Calculated properties

SrB2S4 (space group P21/c, no. 14), absolute temperature 600 K by r2SCAN -> lattice thermal conductivity along the a axis within a single 100 nm grain 0.81 W/(m K), intragranular κ_lat along the b axis (grain size 100 nm) 1.3 W/(m K), lattice contribution to the thermal conductivity along c within one grain of size 100 nm 1.4 W/(m K)
Ba2RuO2Se2 (space group C2/m, no. 12), absolute temperature 600 K by r2SCAN -> lattice thermal conductivity along the a axis within a single 100 nm grain 2.1 W/(m K), intragranular κ_lat along the b axis (grain size 100 nm) 2.4 W/(m K), lattice contribution to the thermal conductivity along c within one grain of size 100 nm 1.0 W/(m K)